Computed values

Within DFT-LDA, Mg3CdTeS3 (R3m) is found to have a volume of 25.0 Å³/atom. Within HSE06+BSE, CaMg2N2 (calcium magnesium nitride) (P-3m1) (ε_[0001] = -1.5%, uniaxial) is found to have a refractive index at 589 nm with excitons of 2.530. stishovite (silicon(IV) oxide) (uniaxial strain ∥ [100]: -3%, transverse dimensions constant) was studied in non-SCC DFTB (tight binding), where its energy relative to the unstrained cell equals 11.64 meV/atom and its uniaxial stress, positive in tension equals -16.56 GPa. Within SOGGA, Cu2O (red copper oxide) (Pn-3m) (sheared by +3% between the [110] and [001] axes) is found to have an energy relative to the unstrained cell of 0.114 meV/atom and a shear stress of 0.081 GPa. Within r²SCAN, PoAlGaTe4 (I-4) is found to have a density of 5.731 g/cm³, a mean distance to the nearest neighbour of 2.715 Å, a lattice constant a of 8.272 Å, a lattice constant c of 6.912 Å and a mean distance from the Te site to its 2 nearest neighbours of 2.650 Å. Within HISS, Mg4SSe2Te (Pmm2) is found to have a calculated smallest direct gap of 3.233 eV, a shear modulus (Hill average) of 17.45 GPa, a Young's modulus (Hill average) of 46.85 GPa, a Poisson's ratio (Hill average) of 0.343, a longitudinal speed of sound in a polycrystal of 4.768 km/s and a transverse speed of sound in a polycrystal of 2.333 km/s. Within SevenNet-l3i5 (machine-learned potential), Ga4NP2Sb (R3m) is found to have a shear modulus (Hill average) of 21.64 GPa, a Young's modulus (Hill average) of 58.80 GPa, an elastic constant C11 of 97.92 GPa, an elastic constant C12 of 57.77 GPa, an elastic constant C13 of 47.71 GPa and an elastic constant C33 of 121.8 GPa. Cu2ZnBr4 (P-42m) (3 GPa) was studied in AM05 (remark: without LO-TO splitting), where its highest zone-center phonon frequency equals 228 cm-1. Within GGA-PBEsol, RhPdZnAl (P4mm) (at 12 GPa) is found to have a lowest optical phonon at the zone centre (negative if imaginary) of 143.2 cm⁻¹. Within HSE, BaPH (R3m) is found to have a calculated band gap of 1.52 eV. Within HSE, Fe2Co3Si (P-3m1) is found to have a lowest optical phonon at the zone centre (negative if imaginary) of 207.6 cm⁻¹. Pt4Al (I4/m) was studied in DFT-LDA, where its volume equals 14.6 Å³/atom.